## GaBPAs (space group Pmm2)
evGW0@r²SCAN results
theoretical lowest direct bandgap: 1.171 eV